First-principles data

Within PBEsol, CoGeNi in P-62m, No. 189 is found to have an enthalpy of formation of -0.2 eV per atom.
Within r²SCAN+SOC, BiPt<sub>2</sub>Y<sub>2</sub> in P4/mbm, No. 127 (remark: doubtful) is found to have a DOS within ~0.4 eV of E<sub>F</sub> of 0.404 states/eV per atom.
The (110) surface of Ag<sub>9</sub>Cu in P4/mmm, No. 123 (8.1 Å slab) was studied in PBEsol, where its surface energy σ equals 1.2 J m⁻².
Within PBEsol+SOC, AgAuGaTi in P4/nmm, No. 129 is found to have a DOS within ~0.4 eV of E<sub>F</sub> of 0.684 states/eV per atom, a maximum site-projected spin moment of 0.681 μB and a largest orbital moment magnitude on any atom of 0.007 μB.
Within HSE06, an In-on-Hg substitution in Br<sub>6</sub>Hg<sub>2</sub>NaRb in R-3, No. 148 (1 out of 8) is found to have a computed largest energy gap near the Fermi level of 3.160 eV and a computed energy of the lowest unoccupied state relative to the highest occupied state of 0.000 eV.
A neutral Ge-on-Ti antisite in HfTiGe in P4/nmm (24-atom cell) was studied in SCAN+rVV10, where its DOS within ~0.4 eV of E<sub>F</sub> equals 0.623 states/eV per atom.
The (10-11) surface of Nb<sub>6</sub>Ni<sub>7</sub> μ phase (12.4 Å slab) was studied in r²SCAN, where its DOS within ~0.2 eV of E<sub>F</sub> equals 1.063 states/eV per atom.
A Sn-on-Ge substitution (9-fold site) in BaGe<sub>4</sub>Pd<sub>6</sub> in P-6m2, No. 187 (1 out of 12) was studied in r²SCAN, where its energy of substitution equals 0.0 eV.
HfNi<sub>8</sub> in I4/mmm, No. 139 was studied in MS1, where its magnetic moment per atom equals 0.4 μB per atom.
Within PBEsol, a P-on-C substitution (next to 3 Nb, 1 Ta and 2 Ti) in C<sub>6</sub>Nb<sub>4</sub>TaTi in P1, No. 1 (1 out of 18) is found to have a DOS within ~0.4 eV of E<sub>F</sub> of 0.341 states/eV per atom.
As substituting for N in Co3N in P6322 (1 in 6) was studied in HSE06, where its DOS within ~0.4 eV of E<sub>F</sub> equals 0.171 states/eV per atom, its spin polarization near the Fermi level equals -22.01 %, its net spin magnetisation per cell equals 35.97 μB and its maximum site-projected spin moment equals 2.175 μB.
Within r²SCAN, TaSiC2 in Cm is found to have a DOS within ~0.4 eV of E<sub>F</sub> of 0.306 states/eV per atom.
The (010) surface of O<sub>4</sub>WY in Cmmm, No. 65 (3.4 Å slab) was studied in r²SCAN (remark: doubtful), where its vacuum work function equals 3.3 eV.
A Gd-on-Mo substitution in MoP<sub>2</sub> in Cmc2<sub>1</sub>, No. 36 (1 out of 12) was studied in MACE-MPA-0 (machine-learned potential), where its energy of substitution equals 1.4 eV.
Within r²SCAN, C<sub>2</sub>GeSi<sub>8</sub>Sn<sub>5</sub> in I-42m, No. 121 (remark: doubtful: the cell and its end members may not have kept one structure) is found to have an enthalpy of mixing ΔH<sub>mix</sub> from the P-4m2 end members Si<sub>4</sub>CGe<sub>3</sub> and Si<sub>4</sub>CSn<sub>3</sub> of 14.21 meV/atom.
CuNb<sub>6</sub>Ni in I4/mmm, No. 139 was studied in SG4, where its DOS within ~0.4 eV of E<sub>F</sub> equals 1.006 states/eV per atom.
Cs<sub>2</sub>PdS<sub>2</sub> in Cmc2<sub>1</sub>, No. 36 was studied in r²SCAN, where its lattice parameter a equals 3.716 Å, its lattice parameter b equals 12.71 Å, its c lattice constant equals 12.83 Å, its theoretical density equals 4.782 g/cc, its avg. NN distance r<sub>NN</sub> equals 2.834 Å and its closest atom–atom distance equals 2.400 Å.
Within r²SCAN, a Hg-on-In substitution (site 2 of 3) in AsIn<sub>2</sub>P in I2<sub>1</sub>2<sub>1</sub>2<sub>1</sub>, No. 24 (1 out of 16) (remark: doubtful) is found to have a net spin magnetisation per cell of 0.228 μB and a maximum site-projected spin moment of 0.054 μB.
The (10-10) surface of Ca2Au3Zn6 in P-62m (13.2 Å film) was studied in r²SCAN, where its computed energy band gap equals 0.0 eV.
A neutral H interstitial in HfCo4Zn8 in C2/m (26-atom cell) was studied in r²SCAN, where its greatest distance moved by any host atom equals 0.125 Å.
An As-on-Se substitution (8-fold site) in Se<sub>2</sub>Zr in P4/nmm, No. 129 (1 out of 16) was studied in HSE06, where its energy of substitution equals 1.3 eV.
A neutral Ni vacancy (next to 5 Ge, 4 Ni and 4 Pd) in Ge<sub>4</sub>Ni<sub>5</sub>Pd<sub>3</sub> in Pm, No. 6 (24-atom supercell) was studied in PBEsol, where its DOS within ~0.4 eV of E<sub>F</sub> equals 0.511 states/eV per atom.
A F-on-O substitution (5-fold site) in Cu<sub>2</sub>La<sub>2</sub>O<sub>5</sub> in Cm, No. 8 (1 out of 20) was studied in r²SCAN (remark: doubtful: the cells may be in different spin or electronic states, so their differences needn't come from the stated change), where its DOS within ~0.4 eV of E<sub>F</sub> equals 0.175 states/eV per atom, its spin polarization near the Fermi level equals -55.82 %, its net spin magnetisation per cell equals 2.999 μB and its maximum site-projected spin moment equals 0.550 μB.
Within HSE06, the (100) surface of CoO<sub>6</sub>Sr<sub>2</sub>Tc in I4/m, No. 87 (8.2 Å slab) (remark: not the ground state) is found to have a magnetic moment per atom of 0.2 μB per atom.